Computed values

Crystal  Symmetry  System  Method  Result
Ti4CuAu3  Pmma, orthorhombic  -  r²SCAN  elastic shear modulus 51 GPa; E-modulus 136 GPa
Pb8Ti15TcO39N  Cm, monoclinic  (1 1 0) surface  r²SCAN  surface energy 0.77 J/m^2